First-principles data

compound & space group & method & result \\
\hline
C$_4$H$_6$Ag$_2$Mo$_4$N$_6$O$_{13}$ & P$\bar{1}$ & r²SCAN+rVV10 shifted to the HSE06 gap & long-wavelength refractive index 2.09; high-frequency relative permittivity 4.36; optical constant n at 589 nm 2.17; double refraction at long wavelengths 0.173; birefringence at 589 nm 0.192; direct absorption onset at α = 1 μm⁻¹ 3.17 eV \\
KNa$_2$At$_3$ & I4/mmm & r²SCAN+rVV10 shifted to the HSE06 gap & long-wavelength refractive index 1.92; high-frequency relative permittivity 3.69; optical constant n at 589 nm 1.99; double refraction at long wavelengths 0.001; birefringence at 589 nm 0.002; Abbe number V$_d$ 17 \\
olivine LiFeAsO4 & Pnma & r²SCAN+U shifted to the HSE06 gap & long-wavelength refractive index 1.82; high-frequency relative permittivity 3.30; optical constant n at 589 nm 1.85; double refraction at long wavelengths 0.054; birefringence at 589 nm 0.054; Abbe number V$_d$ 36 \\
CaMg2CrN4 & Pmn21 & r²SCAN shifted to the HSE06 gap & long-wavelength refractive index 2.41; high-frequency relative permittivity 5.80; optical constant n at 589 nm 2.60; double refraction at long wavelengths 0.026; birefringence at 589 nm 0.036; Abbe number V$_d$ 7.8 \\
RbHg$_3$Cl$_7$ & C2/m & r²SCAN+rVV10 shifted to the HSE06 gap & long-wavelength refractive index 1.92; high-frequency relative permittivity 3.68; optical constant n at 589 nm 1.97; double refraction at long wavelengths 0.294; birefringence at 589 nm 0.327; Abbe number V$_d$ 23 \\
Cs3Hg2Br7 & Cmmm & r²SCAN+rVV10 shifted to the HSE06 gap & long-wavelength refractive index 2.09; high-frequency relative permittivity 4.35; optical constant n at 589 nm 2.37; double refraction at long wavelengths 0.020; birefringence at 589 nm 0.142; direct absorption onset at α = 1 μm⁻¹ 1.77 eV \\
SNAS (Sr$_3$Al$_3$NbSi$_2$O$_{14}$) & - & r²SCAN shifted to the HSE06 gap & long-wavelength refractive index 1.75; high-frequency relative permittivity 3.05; optical constant n at 589 nm 1.77; double refraction at long wavelengths 0.025; birefringence at 589 nm 0.027; Abbe number V$_d$ 47 \\
CrSb$_2$F$_{12}$ & P$\bar{1}$ & r²SCAN+U+rVV10 shifted to the HSE06 gap & long-wavelength refractive index 1.52; high-frequency relative permittivity 2.31; optical constant n at 589 nm 1.55; double refraction at long wavelengths 0.061; birefringence at 589 nm 0.101; direct absorption onset at α = 1 μm⁻¹ 2.86 eV \\
AcGaIrO$_6$ & P312 & r²SCAN shifted to the HSE06 gap & long-wavelength refractive index 2.38; high-frequency relative permittivity 5.69; optical constant n at 589 nm 2.97; double refraction at long wavelengths 0.147; birefringence at 589 nm 0.778; direct absorption onset at α = 1 μm⁻¹ 1.90 eV \\
CaYV2O6 & Pc & r²SCAN+U shifted to the HSE06 gap & long-wavelength refractive index 2.46; high-frequency relative permittivity 6.04; optical constant n at 589 nm 3.88; double refraction at long wavelengths 0.392; birefringence at 589 nm 2.546; direct absorption onset at α = 1 μm⁻¹ 2.02 eV \\
CsRbSeO$_3$ & P$\bar{3}$m1 & r²SCAN shifted to the HSE06 gap & long-wavelength refractive index 1.67; high-frequency relative permittivity 2.79; optical constant n at 589 nm 1.69; double refraction at long wavelengths 0.082; birefringence at 589 nm 0.088; Abbe number V$_d$ 42 \\
Rb$_2$CdPb & Cmcm & r²SCAN shifted to the HSE06 gap & long-wavelength refractive index 3.50; high-frequency relative permittivity 12.3; optical constant n at 589 nm 3.39; double refraction at long wavelengths 0.778; birefringence at 589 nm 1.954; direct absorption onset at α = 1 μm⁻¹ 0.70 eV \\
Na$_2$AgBiBr$_6$ & R3 & r²SCAN+rVV10 shifted to the HSE06 gap & long-wavelength refractive index 2.08; high-frequency relative permittivity 4.33; optical constant n at 589 nm 2.19; double refraction at long wavelengths 0.017; birefringence at 589 nm 0.024; Abbe number V$_d$ 13 \\
ErSm$_2$K$_3$O$_6$ & C2/m & r²SCAN shifted to the HSE06 gap & long-wavelength refractive index 1.82; high-frequency relative permittivity 3.30; optical constant n at 589 nm 1.85; double refraction at long wavelengths 0.080; birefringence at 589 nm 0.087; Abbe number V$_d$ 40 \\
KMgPdCl$_6$ & C2 & r²SCAN+rVV10 shifted to the HSE06 gap & long-wavelength refractive index 1.90; high-frequency relative permittivity 3.61; optical constant n at 589 nm 2.03; double refraction at long wavelengths 0.107; birefringence at 589 nm 0.178; direct absorption onset at α = 1 μm⁻¹ 1.90 eV \\
CeOBr$_2$ & P2$_1$/m & r²SCAN+rVV10 shifted to the HSE06 gap & long-wavelength refractive index 2.40; high-frequency relative permittivity 5.75; optical constant n at 589 nm 3.01; double refraction at long wavelengths 0.198; birefringence at 589 nm 0.342; direct absorption onset at α = 1 μm⁻¹ 2.24 eV \\